Computed values

SnZrLi₂Se₄ [No. 10] by DFT (r2SCAN) -> density of states at the Fermi energy including spin-orbit interaction 0.11 per eV per atom
Bi₂AgTi₆ [No. 189] by DFT (r2SCAN) -> density of states at the Fermi energy including spin-orbit interaction 0.76 per eV per atom
Sn₂RhCa₈ [No. 12] by DFT (r2SCAN) -> density of states at the Fermi energy including spin-orbit interaction 0.47 per eV per atom
Sn₂Sc₃ [No. 127] by DFT (r2SCAN) -> density of states at the Fermi energy including spin-orbit interaction 0.95 per eV per atom
ZnIr₅Mn₂B₂ [No. 127] by DFT (r2SCAN) -> density of states at the Fermi energy including spin-orbit interaction 0.34 per eV per atom, atomisation energy per atom including spin-orbit effects 5.62 eV/atom
Sr2PbGe2 [Cmmm] by DFT (r2SCAN) -> density of states at the Fermi energy including spin-orbit interaction 0.32 per eV per atom
LaZnBi2 [P4/nmm] by r2SCAN+rVV10 -> density of states at the Fermi energy including spin-orbit interaction 0.39 per eV per atom
Y2Pt2In [P4/mbm] by DFT (r2SCAN) -> density of states at the Fermi energy including spin-orbit interaction 0.64 per eV per atom
AuMn₂I₈ [No. 12] by r2SCAN+U+rVV10 -> density of states at the Fermi energy including spin-orbit interaction 0.20 per eV per atom
PdTi₂Sb [No. 123] by DFT (r2SCAN) -> density of states at the Fermi energy including spin-orbit interaction 0.38 per eV per atom
Re₂ScO₆ [No. 14] by DFT (r2SCAN) -> density of states at the Fermi energy including spin-orbit interaction 0.34 per eV per atom
Tl₃Lu [No. 221] by DFT (r2SCAN) -> density of states at the Fermi energy including spin-orbit interaction 0.55 per eV per atom